Calculated properties

Compound, System, Functional, Remark, Nuclear quadrupole coupling constant C_Q of ¹⁷O [MHz]
InGaZnO4 quenched into the amorphous state at 3 K ps⁻¹, "O atom (bonded to 1 In, 1 Ga and 2 Zn; 2.88 Å from the defect) at an O vacancy holding two H (charge +2; as one H on metal and a hydroxyl; the missing O was bonded to 2 In, 1 Ga and 1 Zn; nearest metals Ga at 1.9 Å, Zn at 2.1 Å, In at 2.3 Å, In at 2.5 Å and Zn at 3.3 Å)", LAK on r2SCAN geometries, such values missed their lab check; a learned potential made the glass, 1.69